Q: What does r2SCAN meta-GGA give for YPd15Sn4 in P4/mmm?
A: The Vzz(Y) is 0.46 ×10²¹ V/m² and the asymmetry parameter of the electric field gradient at Y is 0.00.

Q: What does r2SCAN meta-GGA give for Rh5Sr2B4 in Fmmm, No. 69?
A: The Vzz(Sr) is -8.79 ×10²¹ V/m², the asymmetry parameter of the electric field gradient at Sr is 0.97, the magnitude of CQ(Sr) is 64.8 MHz, the maximum strontium nuclear quadrupole resonance (NQR) frequency is 9.93 MHz, the Vzz(B) is 0.64 ×10²¹ V/m² and the asymmetry parameter of the electric field gradient at B is 0.64.

Q: What does r²SCAN+rVV10 give for ZnCuBa2 in P63/mmc, No. 194?
A: The Vzz(Ba) is -1.83 ×10²¹ V/m², the asymmetry parameter of the electric field gradient at Ba is 0.00, the magnitude of CQ(Ba) is 10.5 MHz, the maximum barium nuclear quadrupole resonance (NQR) frequency is 5.23 MHz, the Vzz(Cu) is 4.92 ×10²¹ V/m² and the asymmetry parameter of the electric field gradient at Cu is 0.00.

Q: What does r2SCAN meta-GGA give for BiBaO2Cl in Cmcm, No. 63?
A: The Vzz(Cl) is -0.58 ×10²¹ V/m², the asymmetry parameter of the electric field gradient at Cl is 0.67, the magnitude of CQ(Cl) is 1.16 MHz and the maximum chlorine nuclear quadrupole resonance (NQR) frequency is 0.619 MHz.